Calculated properties

Compound & System & Functional & Remark & Result \\
\hline
gaseous GeCl3(NSi2H6)⁻ & doublet, anion of: trichloro(disilylamino)germane & ωB97X-D3(BJ) & - & largest Cl-Ge-N angle 103 degrees \\
substrate-free Hf$_{0.5}$Zr$_{0.5}$O$_2$ film 7 cation layers thick, cut parallel to the (210) plane of the antipolar Pbca crystal & indexed on a 10.0 × 5.2 × 5.1 Å cell, Hf and Zr in alternate planes, bare & r2SCAN+rVV10 & not checked against measurements & mean bond length in cation layer 1 (counted from the face with the higher vacuum level) 2.040 Å; mean bond length in cation layer 2 (counted from the face with the higher vacuum level) 2.143 Å; mean bond length in cation layer 3 (counted from the face with the higher vacuum level) 2.141 Å; mean bond length in cation layer 4 (counted from the face with the higher vacuum level) 2.141 Å; mean bond length in cation layer 5 (counted from the face with the higher vacuum level) 2.137 Å; mean bond length in cation layer 6 (counted from the face with the higher vacuum level) 2.138 Å \\
isolated Mg⁰–Sc⁰ atom pair & lowest electronic state found, head-on collision, by centre-of-mass energy & scalar-relativistic LDA & not checked against measurements & distance of closest approach (at 1000 eV) 0.4177 Å; distance of closest approach (at 3000 eV) 0.2591 Å \\
amorphous Si$_3$N$_4$ film surface with NH$_2$ and NH site densities of 4.3 and 4.3 nm⁻², respectively & PCl3 adsorbed, 1.16 nm² cell & transition-state theory on ωB97M-V//r2SCAN+rVV10 & not checked against measurements; one patch of a glass that a learned potential made; the adsorbed molecule has a nearly broken bond; the slab has a lower form & Arrhenius activation energy of molecular desorption (250 °C) 0.77 eV; log10 of the rate constant of molecular desorption in s⁻¹ (150 °C) 7.7; log10 of the rate constant of molecular desorption in s⁻¹ (250 °C) 9.5; log10 of the rate constant of molecular desorption in s⁻¹ (350 °C) 10.6; log10 of the rate constant of molecular desorption in s⁻¹ (450 °C) 11.5 \\
the reaction Ru(C2H5)Cp(CO)2* → Ru(cyclo[CCHCHCHCH])(C2H5)(CO)2* + H* on Ru(0001) precovered with 10.1 O per nm² & 1.59 nm² cell & rev-vdW-DF2 & - & C-H distance in the transition state (breaking bond) 1.69 Å; magnitude of the transition state's imaginary frequency (rigid slab) 838 cm-1; net Bader charge on the adsorbate in the transition state 0.06 e; zero-point correction to the forward barrier -0.19 eV \\
amorphous SiO$_2$ surface with Si-CH$_3$ species at an areal density of 4.1 nm⁻² & C atom (in CHF2; bonded to H and 2 F, and to C of the surface) of reacted CF2 (turned into CHF2 (with H from the slab, on C)), coverage 0.69 per nm² & r2SCAN ΔSCF on r2SCAN+rVV10 geometries & its lab check passed, but had no case like this; one small patch, and a learned potential made the glass; other products may be lower & core-level C 1s binding energy (from the vacuum level of the adsorbate-free surface, calibrated to one measured line) 294.59 eV \\
the aqueous equilibrium [Zn(H2O)6]²⁺ + C4H5NO4²⁻ ⇌ [Zn(C4H5NO4)(H2O)3] + 3 H2O & ligand, in any protonation state: L-aspartate & r2SCAN-D4/SMD//B3LYP-D4 with no outer waters & the same calculation in ωB97M-V/SMD missed its lab check; the method's mean absolute error on like measurements is 8.8 log units & log10 of the binding constant at 25 °C 18.9 \\
non-crystalline SiCN hydrogenated to 39 at.% H (cell formula Si$_{36}$N$_{22}$C$_{28}$H$_{54}$) & reaction Si-C + NH3 → Si-NH2 + H-C of one molecule with one Si-C bond, at one 1.96 Å bond picked for a low transition state, with the attacked Si bonded to 1 N and 3 C, and the leaving C to 1 H and 3 Si at angles of 102°, 111° and 121° to the bond, at the transition state & r2SCAN+rVV10 & the glass is a bond-switching model & imaginary wavenumber with the rest of the glass held still 141 cm-1; distance from the attacked Si to the leaving C 3.01 Å; distance from the attacked Si to the molecule's N 1.89 Å; distance from the molecule's N to the transferred H 1.03 Å; distance from the leaving C to the transferred H 2.03 Å \\
aqueous conversion of [HfF4(H2O)2] (octahedral, singlet) to [HfF4(H2O)4] (dodecahedral, singlet) & balanced by liquid water & ωB97M-V/SMD//B3LYP-D4 with 12 explicit outer waters and a learned potential's vibrations & not checked against measurements; unsure by about 10 kJ/mol & standard Gibbs energy change at 25 °C 0.0 kJ/mol \\
H-transfer step from adsorbed CH$_3$N(C)CHCN(CH$_2$)CH$_3$ to the Co(0001) surface, CH$_3$N(C)CHCN(CH$_2$)CH$_3$* → CH$_3$N(C)CHCN(CH)CH$_3$* + H* & - & harmonic transition-state theory on r2SCAN+rVV10//rev-vdW-DF2 & the same calculation in rev-vdW-DF2 missed its lab check on barriers; its magnetic state may differ from rev-vdW-DF2's & log10 of the forward rate constant in s⁻¹ (200 °C) 8.6; log10 of the forward rate constant in s⁻¹ (300 °C) 9.4; log10 of the forward rate constant in s⁻¹ (400 °C) 10.0 \\
an adatom of Al on free-standing monolayer 1T-PtSe2 & - & HSE06 & - & most stable charge with Fermi level in mid gap 0.00 e; highest stable charge 1 e; lowest stable charge -1 e \\
polar orthorhombic (Pca21) HfO2 with Sr on 3.12% of the cation sites and compensating vacancies on 1.56% of the O sites & clamped to the polar phase's (111) plane at +1% biaxial strain, in its own lowest orientation, one quasi-random Hf31SrO63 cell & r2SCAN & not checked against measurements & energy relative to the polar Pca21 film 0.0 meV per formula unit \\